We ran the study of a defect (r2SCAN, against HSE06's band edges) on the $\mathrm{N_{O}}$ defect in hexagonal InGaO$_{3}$ (P6$_{3}$/mmc) and found that its classical capture barrier height in the configuration coordinate diagram is 0.80 eV, its acceptor-related photoluminescence band maximum ħω_max is 1.80 eV and its defect formation enthalpy at mid-gap E$_{F}$ under the growth conditions most favourable to the defect is 2.08 eV.